Computed values

AM05 run on SrCaSn in P31m, neutral strontium interstitial (Sr_i), 27-atom cell, from the pure elements (remark: doubtful: it includes the strain energy of another functional's geometry) finished: ΔE_f = 2.3 eV
DFT (r2SCAN) run on CoPd2Al3 in P4/mmm, (110) surface, 8.2 Å film finished: mean density of states in a window of roughly ±0.2 eV centred on E_F = 0.309 states/eV per atom, spin polarization near the Fermi level = -11.47 %, largest single-site spin moment (m_max) = 1.252 μB
DFT (r2SCAN) run on CaYCu2Ga4 in Amm2, (110) surface, 7.1 Å film (remark: doubtful) finished: mean density of states in a window of roughly ±0.2 eV centred on E_F = 0.325 states/eV per atom
DFT (r2SCAN) run on CsRb2Ag3BiSb in R3m finished: harmonic mean of the directional hole effective masses = 0.624 mₑ, isotropic shear modulus μ (Hill approximation) = 9.13 GPa, Hill Young's modulus E_H = 23.50 GPa, formation energy referenced to the R-3m phases of CsRb2Ag3Bi2 and CsRb2Ag3Sb2 = 0.686 meV atom⁻¹, polycrystalline Poisson's ratio ν (Hill average) = 0.286, longitudinal wave velocity of the polycrystalline aggregate = 2.335 km s⁻¹
DFT-PBEsol run on Ba2Cd in I4/mmm finished: mean density of states in a window of roughly ±0.2 eV centred on E_F = 1.027 states/eV per atom, average band velocity magnitude at E_F = 4.107 10⁵ m/s
hybrid DFT (HSE06) run on In4P3Sb in P1 finished: calculated largest spacing between adjacent energy levels near the Fermi level = 0.492 eV, calculated electronic gap between occupied and empty levels = 0.492 eV
DFT-PBEsol run on Ta11Nb in Cmmm finished: average volume per atom = 18 Å³ per atom
DFT (LDA) run on Cd6HgTe7 in P1, neutral hydrogen in an interstitial position (H_i), 28-atom cell, from the pure elements finished: ΔE_f = 1.3 eV
DFT (r2SCAN) run on MgZn2Se2Te in Cm finished: strong-absorption onset (α = 10 μm⁻¹) = 3.309 eV, reflectivity R(λ = 589 nm) = 21.41 %, real part of the complex refractive index at 589 nm = 2.720, k at 589 nm = 0.079, real part of the complex refractive index at 193 nm = 2.021, k at 193 nm = 2.019
PET-MAD-S 1.6 (machine-learned potential) run on W2BC2 in Imm2 finished: B_0 = 339 GPa
DFT-PBEsol run on La3ScN2O3 in Cm finished: average volume per atom = 17 Å³ per atom
DFT (r2SCAN) run on In4AlGaP4Sb2 in Cm finished: average volume per atom = 27 Å³ per atom
DFT (r2SCAN) run on MgScZnIn(110) slab in F-43m, 16.8 Å film finished: γ_surf = 0.9 J/m^2
DFT-PBEsol run on FeCo2Pt in P4mm (remark: without LO-TO splitting) finished: highest phonon wavenumber at q = 0 (without LO–TO splitting) = 279 cm-1
DFT (LDA) run on Pb4S3Te in Cm, neutral sulfur vacancy defect (VS) (4-fold site), 32-atom cell, from the pure elements (remark: doubtful: it includes the strain energy of another functional's geometry) finished: ΔE_f = 2.4 eV
DFT (LDA) run on Ga2PAs, (010) film, about 14 Å thick ({11-20} on the underlying hexagonal axes), with N for the outermost As finished: IP = 4.7 eV
r2SCAN+SOC run on HfTa5C6 in P-3m1, tungsten replacing hafnium (WHf), 1 in 4 (remark: doubtful: it includes the strain energy of another functional's geometry) finished: ΔE_sub = 2.9 eV
DFT (r2SCAN) run on Ti2Nb5Mo in I4/mmm, hafnium replacing niobium (HfNb) (14-fold site), 1 in 20 finished: ΔE_sub = 0.2 eV
DFT (LDA) run on La5AlSe8 in I-4, neutral lanthanum vacancy defect (VLa) (site 1 of 2), 28-atom cell, from the pure elements (remark: doubtful: it includes the strain energy of another functional's geometry) finished: ΔE_f = 4.2 eV
DFT (r2SCAN) run on Au2AgZn in P4/mmm, (110) surface, 10.4 Å film finished: nearest-neighbor distance averaged over all atoms = 2.707 Å, film thickness (nucleus to nucleus) = 8.876 Å, min. internuclear distance = 2.625 Å
hybrid DFT (HSE06) run on Ta3AsP2 in P-6m2, sulfur replacing phosphorus (SP), 1 in 8 finished: ΔE_sub = 0.0 eV
GW (G0W0@HSE06) run on CuInGeSe4 in C2 finished: calculated bandgap = 2.0 eV; vs measured: CuInGeSe4 (tetragonal): band gap = 1.23 eV
evGW@r2SCAN run on K2NaInAs2 in C2/c finished: calculated largest spacing between adjacent energy levels near the Fermi level = 1.161 eV, calculated electronic gap between occupied and empty levels = 1.161 eV
DFT (r2SCAN) run on Ti5Ru6Zn in Immm, neutral ruthenium vacancy defect (VRu) (next to 6 Ru, 6 Ti and 2 Zn), 24-atom cell, from the pure elements finished: ΔE_f = 2.3 eV